Simulation summary

hybrid DFT (HSE06) run on Fe5 Ni1, slab cut parallel to the (010) plane, ~15 Å thick ({110} of the parent cubic lattice), outermost Fe replaced by Ru (remark: doubtful: the result may owe much to the strain of another method's geometry) finished: magnetic moment = 2.14 μB per atom
r2SCAN+D3(BJ)-ATM run on Fr2MoOCl5 in I4mm, (100) surface, 7.3 Å film finished: magnetic moment = 0.11 μB per atom
hybrid DFT (HSE06) run on Co1 Ni4 in I4/m finished: magnetic moment = 1.07 μB per atom
DFT (PBEsol) run on InMnF3 in Ama2, (100) surface, 6.1 Å film (remark: not the ground state) finished: magnetic moment = 1.00 μB per atom
DFT-LDA run on ZrCo2P2 in I4/mmm, (100) surface, 5.5 Å film finished: magnetic moment = 0.00 μB per atom
hybrid DFT (HSE06) run on (001) Fe1 Li1 O6 Pb2 surface in C2/c, 8.5 Å thick (remark: not the ground state) finished: magnetic moment = 0.37 μB per atom
r2SCAN+rVV10 run on (110) Fe1 Li1 Pt1 Ti1 surface in F4̄3m, 8.3 Å thick (remark: doubtful) finished: magnetic moment = 0.37 μB per atom
r2SCAN+rVV10 run on (101) Br4 Co1 Cu2 surface in I4̄2m, 14.8 Å thick finished: magnetic moment = 0.43 μB per atom
hybrid DFT (HSE06) run on Pt2 Rh1 Zn1 in I4/mmm finished: magnetic moment = 0.37 μB per atom
DFT (r2SCAN) run on (001) Al1 Fe2 surface in I4₁/amd, 11.2 Å thick finished: magnetic moment = 1.65 μB per atom
DFT (r2SCAN) run on (010) B4 Mn1 surface in Pnnm, 8.0 Å thick finished: magnetic moment = 0.25 μB per atom
optB88-vdW run on (112̄0) Co1 Fe1 Ni2 surface in P3̄m1, 4.9 Å thick finished: magnetic moment = 1.50 μB per atom
GAM run on (112̄0) Co4 Ir1 Pt1 surface in P3̄m1, 7.8 Å thick finished: magnetic moment = 1.42 μB per atom
PBEsol+SOC run on In1 Rh2 Ta2, slab cut parallel to the (001) plane, roughly 8 angstroms thick, using the ordered phase's crystallographic axes, outermost tantalum atoms replaced by vanadium finished: magnetic moment = 0.89 μB per atom
SOGGA run on Cl3 Cr1, freestanding sheet finished: magnetic moment = 0.75 μB per atom
hybrid DFT (HSE06) run on Mn1 P1 Se4 in C2/m, freestanding sheet, 1 layer thick finished: magnetic moment = 0.40 μB per atom